First-principles data

copper (Fm-3m), interstitial N paired with Ag substituting for Cu, 108-atom host supercell; RPBE on rescaled r2SCAN geometries (remark: not checked against measurements); binding energy of the lowest-energy configuration found (positive = attractive) 0.076 eV